Calculated properties

triclinic GaCl2I [P-1] (at a pressure of 0.5 GPa) was studied in HSE06+D3, where its average volume per atom equals 32.2 Å3/atom. Within rVV10, monoclinic HfZrS2Se2 [Cm] (uniaxial [010] strain of +3%, laterally clamped) (remark: without LO-TO splitting) is found to have a highest-frequency Γ mode without LO–TO splitting of 282 cm⁻¹. RbBaSrTlI6 [R3] was studied in r²SCAN+SOC, where its E_mix (ref. RbBa2TlI6 and RbSr2TlI6, both R3) equals 1.505 meV/atom. LaAgO3 [Ama2] (on the lattice of LaCuO3) was studied in PBEsol (remark: doubtful: two programs disagree under PBEsol), where its calculated VBM–CBM gap equals 1.37 eV.